DFT results

1. Nb3Te4 [P63/m], (0001) surface, 5.5 Å film: GGA-PBE DOS within ~0.2 eV of E_F 0.630 states/eV per atom
2. W2Re(001) [Fmmm, orthorhombic], 6.6 Å film: GGA-PBEsol DOS within ~0.2 eV of E_F 1.004 states/eV per atom
3. manganese monogermanide (MnGe) [P2_13, cubic]: GGA-PBEsol (remark: doubtful) DOS within ~0.2 eV of E_F 0.629 states/eV per atom
4. WMn(010) [Cmmm, orthorhombic], 12.8 Å film: GGA-PBEsol DOS within ~0.2 eV of E_F 0.991 states/eV per atom, spin polarisation in the vicinity of the Fermi level 26.76 %, largest single-site spin moment (m_max) 1.784 μB
5. HfTiSi(001) [Cmcm, orthorhombic], 10.7 Å film: GGA-PBEsol DOS within ~0.2 eV of E_F 1.192 states/eV per atom
6. Hf2CH(10-10) [R-3m, rhombohedral], 3.8 Å film: DFT-LDA DOS within ~0.2 eV of E_F 0.923 states/eV per atom
7. WSiC2(11-20) [R3m, rhombohedral], 4.7 Å film: GGA-PBE DOS within ~0.2 eV of E_F 0.458 states/eV per atom
8. Fe4Ni(100) [C2/m, monoclinic], 11.5 Å film: GGA-PBEsol DOS within ~0.2 eV of E_F 1.126 states/eV per atom, spin polarisation in the vicinity of the Fermi level -41.15 %, largest single-site spin moment (m_max) 2.736 μB
9. CoCuAl2(110) [P4/mmm, tetragonal], 12.2 Å film: vdW-DF-cx DOS within ~0.2 eV of E_F 0.495 states/eV per atom, spin polarisation in the vicinity of the Fermi level -12.26 %, largest single-site spin moment (m_max) 0.464 μB
10. Sn3Si [P3m1, trigonal]: PBE+D3(BJ) DOS within ~0.2 eV of E_F 0.088 states/eV per atom
11. CoNiB(010) [Ima2, orthorhombic], 4.9 Å film: GGA-PBE DOS within ~0.2 eV of E_F 1.050 states/eV per atom, spin polarisation in the vicinity of the Fermi level -37.37 %, largest single-site spin moment (m_max) 1.268 μB
12. CsCl-type IrAl: GGA-PBE (remark: doubtful) DOS within ~0.2 eV of E_F 0.233 states/eV per atom
13. MnPt3, (111) film, about 9 Å thick, with Nb for the outermost Mn: GGA-PBEsol (remark: doubtful) DOS within ~0.2 eV of E_F 0.800 states/eV per atom
14. Ag2Cd(100) [Immm, orthorhombic], 9.1 Å film: GGA-PBEsol DOS within ~0.2 eV of E_F 0.350 states/eV per atom
15. fluorite-type CoSi2 [Fm-3m], (111) surface, 12.2 Å film: GGA-PBEsol DOS within ~0.2 eV of E_F 0.511 states/eV per atom
16. YSc2N3(10-10) [P-3m1, trigonal], 5.6 Å film: GGA-PBEsol DOS within ~0.2 eV of E_F 0.457 states/eV per atom
17. omega-titanium: GGA-PBE DOS within ~0.2 eV of E_F 0.949 states/eV per atom, mean Fermi velocity ⟨v_F⟩ 2.349 10⁵ m/s
18. 4H-gold: PBEsol+SOC DOS within ~0.2 eV of E_F 0.304 states/eV per atom, mean Fermi velocity ⟨v_F⟩ 12.36 10⁵ m/s
19. 2H-tantalum(IV) sulfide, atomically thin sheet, 5 layers: rSCAN DOS within ~0.2 eV of E_F 0.727 states/eV per atom
20. chromium monotelluride (CrTe), (10-10)-oriented film, about 10 Å thick: r2SCAN+rVV10 DOS within ~0.2 eV of E_F 0.330 states/eV per atom, spin polarisation in the vicinity of the Fermi level 89.06 %, largest single-site spin moment (m_max) 3.934 μB
21. Co2Si-type dinickel germanide(010), 7.7 Å film: r2SCAN meta-GGA DOS within ~0.2 eV of E_F 0.631 states/eV per atom
22. tungsten phosphide (WP) [I4_1md, tetragonal], (110) face, 4.5 Å film: GGA-PBE DOS within ~0.2 eV of E_F 0.633 states/eV per atom
23. fct CoPt(110), 7.5 Å film: GGA-PBEsol DOS within ~0.2 eV of E_F 1.490 states/eV per atom, spin polarisation in the vicinity of the Fermi level -62.05 %, largest single-site spin moment (m_max) 1.981 μB
24. WGeSi(100) [I4mm, tetragonal], 9.8 Å film: GGA-PBEsol DOS within ~0.2 eV of E_F 0.572 states/eV per atom
25. HfNb3N4(100) [Imm2, orthorhombic], 7.5 Å film: GGA-PBE DOS within ~0.2 eV of E_F 0.613 states/eV per atom
26. CrCoCu [Imm2, orthorhombic]: GGA-PBEsol DOS within ~0.2 eV of E_F 0.941 states/eV per atom, mean Fermi velocity ⟨v_F⟩ 2.497 10⁵ m/s
27. PtNiCuAl3 [P4mm], (110) surface, 8.4 Å film: DFT-LDA DOS within ~0.2 eV of E_F 0.338 states/eV per atom
28. TaW [Cmmm], (100) surface, 11.2 Å film: r2SCAN meta-GGA DOS within ~0.2 eV of E_F 1.019 states/eV per atom
29. WTiC2, (11-20)-oriented film, about 8 Å thick ({110} on the underlying cubic axes): GGA-PBEsol DOS within ~0.2 eV of E_F 0.510 states/eV per atom
30. fluorite-type platinum dialuminide(311), 10.7 Å film: GGA-PBEsol DOS within ~0.2 eV of E_F 0.468 states/eV per atom
31. Co3Ni2Si10 [C2/m], (100) surface, 10.9 Å film: r2SCAN meta-GGA DOS within ~0.2 eV of E_F 0.349 states/eV per atom
32. Cu2TlSe2 [I4/mmm, tetragonal]: BLYP DOS within ~0.2 eV of E_F 0.458 states/eV per atom